Calculated properties

According to DFT (LDA), the (001) surface of molybdomenite (PbSeO<sub>3</sub>) (6.4 Å thick layer) has an E<sub>vac</sub> − E<sub>VBM</sub> of 6.15 eV.
According to DFT-PBE, WZ InAs (11-20) (4.4 Å thick layer) has an E<sub>vac</sub> − E<sub>VBM</sub> of 5.29 eV. In the lab, InAs (F-43m) shows an ionisation energy of 5.31 eV (photothreshold).
At the DFT-PBE level, rutile HfO<sub>2</sub> (100) (P4<sub>2</sub>/mnm, No. 136) (12.1 Å thick layer) shows an E<sub>vac</sub> − E<sub>VBM</sub> of 7.67 eV.
At the HSE06@PBE level, a free-standing 2D crystal of rhombohedral WSTe (R3m, No. 160) (1 layer thick) (remark: doubtful) shows an E<sub>vac</sub> − E<sub>VBM</sub> of 4.53 eV.
At the PBE0@PBE level, orthorhombic Ta<sub>2</sub>O<sub>5</sub> (010) (Cmmm, No. 65) (6.6 Å thick layer) shows an E<sub>vac</sub> − E<sub>VBM</sub> of 7.24 eV.
According to DFT-HSE06, a free-standing 2D crystal of ordered In<sub>0.5</sub>Ga<sub>0.5</sub>Se (remark: doubtful) has an E<sub>vac</sub> − E<sub>VBM</sub> of 6.34 eV.
According to DFT (LDA), rhombohedral SnPbSTe (11-20) (R3m, No. 160) (11.0 Å thick layer) has an E<sub>vac</sub> − E<sub>VBM</sub> of 4.72 eV.
According to HSE06@PBE, cubic BN (110) (8.9 Å thick layer) has an E<sub>vac</sub> − E<sub>VBM</sub> of 7.57 eV.
At the HSE06+D3(BJ) level, alpha-quartz SiO<sub>2</sub> (10-10) (P3<sub>1</sub>21, No. 152) (5.7 Å thick layer) shows an E<sub>vac</sub> − E<sub>VBM</sub> of 9.86 eV. Experimentally, SiO2 (amorphous) has an ionisation energy of 9.4 eV.
According to DFT-HSE06, tetragonal YAgTe<sub>2</sub> (100) (P-42<sub>1</sub>m, No. 113) (13.8 Å thick layer) has an E<sub>vac</sub> − E<sub>VBM</sub> of 5.77 eV.
According to WC, the (110) surface of SC16 GaAs (Pa-3) (7.3 Å film) (remark: doubtful: the cells may differ in a second way, such as a distortion that only some of them made, so their differences needn't come from the stated change) has an E<sub>vac</sub> − E<sub>VBM</sub> of 4.77 eV. Measurements on GaAs (F-43m) find an ionisation energy of 5.56 eV ((110) face).
At the revPBE level, the (11-20) surface of MgHgS2 (R3m) (4.1 Å film) shows an E<sub>vac</sub> − E<sub>VBM</sub> of 6.05 eV.
According to DFT-PBE, rhombohedral BaCeO<sub>2</sub>F<sub>2</sub> (11-20) (R3m, No. 160) (4.1 Å thick layer) has an E<sub>vac</sub> − E<sub>VBM</sub> of 5.16 eV.
According to DFT-PBEsol, monoclinic In<sub>2</sub>O<sub>3</sub> (110) (C2/m, No. 12) (9.5 Å thick layer) has an E<sub>vac</sub> − E<sub>VBM</sub> of 6.03 eV. Measurements on In2O3 (Ia-3) find an ionisation energy of 8.15 eV.
According to WC, monoclinic Ga<sub>2</sub>O<sub>3</sub> (100) (6.0 Å thick layer) has an E<sub>vac</sub> − E<sub>VBM</sub> of 7.27 eV.
At the DFT-PBE level, pyrite-type RuSe<sub>2</sub> (001) (11.9 Å thick layer) shows an E<sub>vac</sub> − E<sub>VBM</sub> of 4.93 eV.